| crystal | case | functional | remark | result |
|---|---|---|---|---|
| SnO2 (P42/mnm) with Ge on 2.08% of the Sn sites (5.7×10²⁰ cm⁻³) | periodic array of neutral dopants, at the undoped r2SCAN lattice, no spin-orbit coupling | TASK on r2SCAN geometries | not checked against measurements | impurity scattering potential for electrons (rms matrix element times cell volume) at q = 0.57 Å⁻¹ and 1.07 eV from the conduction band edge 4 eV Å³ |
| As-doped 4H-SiC (P6₃mc, 1.56% of C sites substituted, 7.6×10²⁰ cm⁻³) | dopants: neutral and periodic, site: hexagonal, neighbors: 4 Si, lattice: undoped r2SCAN, site symmetry: 3m, SOC: off | r2SCAN | not checked against measurements; another form is close in energy, and other methods may prefer it | impurity scattering potential for electrons (rms matrix element times cell volume) at q = 1.18 Å⁻¹ and 0.00 eV from the conduction band edge 110 eV Å³ |
| Zr-doped InGaZnO4 (R3m, 11.1% of In sites substituted, 1.4×10²¹ cm⁻³) | Ga/Zn layer-ordered crystal, periodic neutral dopants, pristine r2SCAN cell, no SOC | TASK on r2SCAN geometries | not checked against measurements | impurity scattering potential for electrons (rms matrix element times cell volume) at q = 0.73 Å⁻¹ and 1.51 eV from the conduction band edge 41 eV Å³ |
| Y-doped InGaZnO4 (R3m, 25% of Zn sites substituted, 3.1×10²¹ cm⁻³) | Ga/Zn layer-ordered crystal, periodic neutral dopants, pristine r2SCAN cell, no SOC | TASK on r2SCAN geometries | not checked against measurements | impurity scattering potential for electrons (rms matrix element times cell volume) at q = 1.12 Å⁻¹ and 2.69 eV from the conduction band edge 33 eV Å³ |
| Si3Ge (P-4m2) with Te on 12.5% of the Ge sites (1.5×10²¹ cm⁻³) | ordered alloy, periodic array of neutral dopants, at the undoped r2SCAN lattice, no spin-orbit coupling | LAK on r2SCAN geometries | not checked against measurements | impurity scattering potential for electrons (rms matrix element times cell volume) at q = 1.14 Å⁻¹ and 0.20 eV from the conduction band edge 160 eV Å³ |
| Ga-site-doped InGaZnO4 (R3m, Zr/(Zr + Ga) = 6.25 at.%, N_Zr = 7.7×10²⁰ cm⁻³) | Ga/Zn layer-ordered crystal, periodic neutral dopants, pristine r2SCAN cell, no SOC | TASK on r2SCAN geometries | not checked against measurements | impurity scattering potential for electrons (rms matrix element times cell volume) at q = 0.60 Å⁻¹ and 1.09 eV from the conduction band edge 43 eV Å³ |
| B-doped β-Ga2O3 (C2/m, 8.33% of Ga sites substituted, 3.2×10²¹ cm⁻³) | charge-neutral periodic doping, site bonded to 4 oxygen atoms, cell fixed to the undoped r2SCAN lattice, no spin-orbit interaction | TASK on r2SCAN geometries | not checked against measurements | impurity scattering potential for electrons (rms matrix element times cell volume) at q = 0.87 Å⁻¹ and 1.74 eV from the conduction band edge 61 eV Å³ |
| H-doped InGaZnO4 (R3m, 2.78% of O sites substituted, 1.4×10²¹ cm⁻³) | crystal with Ga and Zn in separate layers, periodic array of neutral dopants, site beside 1 Ga and 3 Zn, at the undoped r2SCAN lattice, site symmetry m, no spin-orbit coupling | r2SCAN | not checked against measurements | impurity scattering potential for electrons (rms matrix element times cell volume) at q = 0.73 Å⁻¹ and 1.51 eV from the conduction band edge 120 eV Å³ |
| bulk ZnO (P63mc) in which germanium occupies 2.78% of the zinc positions (impurity density 1.2×10²¹ cm⁻³) | neutral dopants arranged periodically, fixed undoped r2SCAN cell, without spin-orbit interaction | HSE06 on r2SCAN geometries | not checked against measurements | impurity scattering potential for electrons (rms matrix element times cell volume) at q = 0.60 Å⁻¹ and 1.05 eV from the conduction band edge 150 eV Å³ |
| bulk ZnO (P63mc) in which boron occupies 2.78% of the zinc positions (impurity density 1.2×10²¹ cm⁻³) | neutral dopants arranged periodically, fixed undoped r2SCAN cell, without spin-orbit interaction | HSE06 on r2SCAN geometries | not checked against measurements | impurity scattering potential for electrons (rms matrix element times cell volume) at q = 0.60 Å⁻¹ and 1.05 eV from the conduction band edge 59 eV Å³ |
| Sn-substituted GaAs (F-43m, 3.12% Sn occupancy on the Ga site, 6.9×10²⁰ cm⁻³) | neutral dopants arranged periodically, fixed undoped r2SCAN cell, without spin-orbit interaction | TASK on r2SCAN geometries | not checked against measurements | impurity scattering potential for electrons (rms matrix element times cell volume) at q = 0.96 Å⁻¹ and 0.42 eV from the conduction band edge 64 eV Å³ |
| 3C-SiC:N (F-43m, [N] = 1.5×10²¹ cm⁻³, 3.12% of Si sites) | neutral dopant in a 3m configuration, repeated periodically, cell clamped at the dopant-free r2SCAN lattice, SO coupling ignored | r2SCAN | not checked against measurements | impurity scattering potential for electrons (rms matrix element times cell volume) at q = 1.44 Å⁻¹ and 0.00 eV from the conduction band edge 24 eV Å³ |